First-principles data

Within r2SCAN+D3(BJ), Al2In2N3P (Pmm2) is found to have a D(E) averaged from about 0.4 eV below to about 0.4 eV above EF of 0.059 states/eV per atom.